{"formula": "AuSO3", "sg": "P2_1/m", "xc": "PBE+D3(BJ)", "remark": "doubtful: the gap is so narrow that the bands may be inverted", "CBM effective mass [m₀]": 0.54}
{"formula": "zirconium(IV) silicate", "sg": "F-43m", "xc": "PBE", "CBM effective mass [m₀]": 0.67}
{"formula": "ordered Hf0.5Ti0.5O2", "sg": "Pmmn", "case": "under 5 GPa", "xc": "PBE", "CBM effective mass [m₀]": 0.97}
{"formula": "GeSc2Se2Te2", "sg": "I-4m2", "case": "+0.75% uniaxial strain along [100]", "xc": "r2SCAN", "CBM effective mass [m₀]": 0.39}
{"formula": "YSc4In3N8", "sg": "Pm", "case": "+1% biaxial strain in the (001) plane", "xc": "PBEsol", "CBM effective mass [m₀]": 0.37}
{"formula": "AgNbO2S", "sg": "Ima2", "xc": "RPBE", "CBM effective mass [m₀]": 1.70}
{"formula": "ZnIn2Se4", "sg": "Aem2", "xc": "PBEsol", "CBM effective mass [m₀]": 0.09}
{"formula": "vacancy-ordered double perovskite Cs2TeCl6", "sg": "Fm-3m", "case": "-0.5% uniaxial strain along [110]", "xc": "GLLB-SC", "remark": "doubtful", "CBM effective mass [m₀]": 0.74}
{"formula": "In6Ga2Se5S3", "sg": "Pm", "case": "-2.4% biaxial strain in the (001) plane, other dimensions held", "xc": "PBE+D3(BJ)", "CBM effective mass [m₀]": 0.13}
{"formula": "NaCu3HfSe4", "sg": "P-43m", "xc": "PBEsol", "CBM effective mass [m₀]": 0.26}
{"formula": "ordered Ga0.6Al0.4Sb", "sg": "Imm2", "xc": "PBEsol", "CBM effective mass [m₀]": 0.04}
{"formula": "Cs2CdSeSO6", "sg": "R3m", "case": "under 3 GPa", "xc": "PBEsol", "CBM effective mass [m₀]": 0.65}